DFT results

Tl3Tb2BiSe6 in C2/m by r²SCAN+rVV10 → conduction-band effective mass 0.26 m_0
Cs₂PtTe₂ in Immm, No. 71 by r²SCAN+rVV10 → conduction-band effective mass 0.70 m_0
Ca₂AgCuF₈ in P1̄, No. 2 by r²SCAN → conduction-band effective mass 18.00 m_0
Rb₃Ce(PO₄)₂ in P3̄m1, No. 164 by r²SCAN+U → conduction-band effective mass 28.00 m_0
C14H19NO3S in P-1 by r²SCAN+rVV10 → conduction-band effective mass 15.00 m_0
Tl₃DyAc₂Te₆ in C2/m, No. 12 by r²SCAN+rVV10 → conduction-band effective mass 0.67 m_0
TlBaIO₆ in P3̄1c, No. 163 by r²SCAN → conduction-band effective mass 0.50 m_0
Ca2AlTaO6 in P21/c by r²SCAN → conduction-band effective mass 1.80 m_0